Task: estimate the ωB97M-V/SMD//B3LYP-D4 result for the aqueous oxidation of the Ge-Ge bond of GeH(GeH3)(SiH3)-GeH3 (a cluster model of SiGe) by HO2⁻ (microsolvated by 3 additional waters, 1 mol/L etchant, concerted oxidation) (remark: this method missed its lab check).
Answer: Gibbs energy of the reactant complex relative to the separated reactants (25 °C) 15.1 kJ/mol and Gibbs energy of the product complex relative to the separated reactants (25 °C) -309.9 kJ/mol

Task: estimate the LC-ωPBE-D3(BJ)/SMD//B3LYP-D4 result for the aqueous cleavage of the Si-H bond of Si(OSiH3)3-H (a cluster model of silicon's native oxide) by water (helped by F⁻) (extra explicit waters: 3, etchant: 1 M, mechanism: associative) (remark: this method missed its lab check).
Answer: Gibbs energy of the reactant complex relative to the separated reactants (25 °C) 43.4 kJ/mol, Gibbs energy of the first transition state relative to the separated reactants (Si-O forms and H transfer, 25 °C) 66.0 kJ/mol, Gibbs energy of the intermediate relative to the separated reactants (adduct, 25 °C) 65.5 kJ/mol, Gibbs energy of the second transition state relative to the separated reactants (Si-H breaks and H transfer, 25 °C) 98.7 kJ/mol and Gibbs energy of the product complex relative to the separated reactants (25 °C) -61.0 kJ/mol

Q: What does LC-ωPBE-D3(BJ)/SMD//B3LYP-D4 give for the aqueous cleavage of the Hf-N bond of Hf(NH2)3-NHHf(NH2)3 (a cluster model of a nitrogen-rich nitride of Hf) by HF2⁻ (with 3 extra explicit water molecules and 1 M etchant, route where the new group first attaches to the metal) (remark: this method missed its lab check; includes the metal's uptake of water; the metal may hold too few waters; forms with a further bridge, which can be much lower, were left out)?
A: The Gibbs energy of the reactant complex relative to the separated reactants (25 °C) is -340.2 kJ/mol, the Gibbs energy of the first intermediate relative to the separated reactants (with the bond whole and a new group other than water on the metal, 25 °C) is -410.1 kJ/mol, the Gibbs energy of the second transition state relative to the separated reactants (Hf-F forms, 25 °C) is -362.8 kJ/mol, the Gibbs energy of the second intermediate relative to the separated reactants (with the bond whole and a new group other than water on the metal, 25 °C) is -428.4 kJ/mol, the Gibbs energy of the third transition state relative to the separated reactants (H transfer, 25 °C) is -410.6 kJ/mol and the Gibbs energy of the third intermediate relative to the separated reactants (with the bond whole and a new group other than water on the metal, 25 °C) is -427.7 kJ/mol.

Q: What does r2SCAN-D4/SMD//B3LYP-D4 give for the H2O2-induced oxidation in water of the Ga–As linkage in a Ga(OH)2(H2O)–AsH2 cluster representing GaAs (1 further explicit water, etchant at 1 mol/L, multistep oxidation) (remark: this method missed its lab check; includes the metal's uptake of water; the metal may hold too few waters)?
A: The Gibbs energy of the reactant complex relative to the separated reactants (25 °C) is -4.6 kJ/mol, the Gibbs energy of the first transition state relative to the separated reactants (As-O forms, O-O breaks and 2 H transfers, 25 °C) is 57.1 kJ/mol, the Gibbs energy of the intermediate relative to the separated reactants (with the bond whole and no new group other than water on the metal after the oxidant has split, 25 °C) is -281.2 kJ/mol and the Gibbs energy of the product complex relative to the separated reactants (25 °C) is -308.7 kJ/mol.

Task: estimate the ωB97M-V/SMD//B3LYP-D4 result for Si-Si scission by OH⁻(aq) (Si model cluster: SiH(SiH3)(OH)-SiH3) (extra explicit waters: 3, etchant: 1 M, mechanism: associative) (remark: this method missed its lab check).
Answer: Gibbs energy of the reactant complex relative to the separated reactants (25 °C) -14.3 kJ/mol, Gibbs energy of the first transition state relative to the separated reactants (Si-O forms, 25 °C) 34.5 kJ/mol, Gibbs energy of the first intermediate relative to the separated reactants (adduct, 25 °C) 12.9 kJ/mol, Gibbs energy of the second transition state relative to the separated reactants (Si-Si breaks, 25 °C) 13.5 kJ/mol, Gibbs energy of the second intermediate relative to the separated reactants (with the bond broken and a new group on the center, 25 °C) -8.1 kJ/mol and Gibbs energy of the third transition state relative to the separated reactants (H transfer, 25 °C) -2.5 kJ/mol

Q: What does DLPNO-CCSD(T)/CBS//B3LYP-D4 plus ωB97M-V/SMD solvation give for Si-Si bond oxidation in an aqueous medium with ClO⁻ as the oxidant (silicon represented by a SiH2(SiH3)-SiH3 cluster) (3 extra explicit H2O, [etchant] = 1 M, multistep oxidation pathway) (remark: this method missed its lab check)?
A: The Gibbs energy of the reactant complex relative to the separated reactants (25 °C) is 44.6 kJ/mol, the Gibbs energy of the first transition state relative to the separated reactants (Si-O forms, 25 °C) is 58.8 kJ/mol, the Gibbs energy of the intermediate relative to the separated reactants (adduct, 25 °C) is 51.1 kJ/mol, the Gibbs energy of the second transition state relative to the separated reactants (Si-O forms, Si-Si breaks and O-Cl breaks, 25 °C) is 63.4 kJ/mol and the Gibbs energy of the product complex relative to the separated reactants (25 °C) is -442.0 kJ/mol.

Task: estimate the PBE0-D3(BJ)/SMD//B3LYP-D4 result for the aqueous cleavage of the Si-N bond of Si(NH2)3-NHBH2 (a cluster model of SiBN) by HF2⁻ (3 further explicit waters, etchant at 1 mol/L, associative path) (remark: this method missed its lab check).
Answer: Gibbs energy of the reactant complex relative to the separated reactants (25 °C) 18.4 kJ/mol, Gibbs energy of the first transition state relative to the separated reactants (Si-F forms, 25 °C) 32.4 kJ/mol, Gibbs energy of the first intermediate relative to the separated reactants (adduct, 25 °C) -19.6 kJ/mol, Gibbs energy of the second transition state relative to the separated reactants (H transfer, 25 °C) 72.1 kJ/mol, Gibbs energy of the second intermediate relative to the separated reactants (adduct, 25 °C) 46.7 kJ/mol and Gibbs energy of the third transition state relative to the separated reactants (Si-N breaks and H transfer, 25 °C) 57.0 kJ/mol

Q: What does LC-ωPBE-D3(BJ)/SMD//B3LYP-D4 give for the breaking of the Ga-N bond in a cluster model of GaN, Ga(OH)2(H2O)-NHGa(OH)2(H2O), on reaction with HF2⁻ in the aqueous phase (with 3 extra explicit water molecules and 1 M etchant, route where the new group first attaches to the metal) (remark: this method missed its lab check; includes the metal's uptake of water; the metal may hold too few waters; forms with a further bridge, which can be much lower, were left out)?
A: The Gibbs energy of the reactant complex relative to the separated reactants (25 °C) is -6.4 kJ/mol, the Gibbs energy of the first transition state relative to the separated reactants (Ga-F forms, 25 °C) is 15.7 kJ/mol, the Gibbs energy of the first intermediate relative to the separated reactants (with the bond whole and a new group other than water on the metal, 25 °C) is -11.5 kJ/mol, the Gibbs energy of the second transition state relative to the separated reactants (Ga-F forms and 2 H transfers, 25 °C) is 1.8 kJ/mol, the Gibbs energy of the second intermediate relative to the separated reactants (with the bond whole and a new group other than water on the metal, 25 °C) is -29.3 kJ/mol and the Gibbs energy of the third transition state relative to the separated reactants (Ga-N breaks, 25 °C) is 33.6 kJ/mol.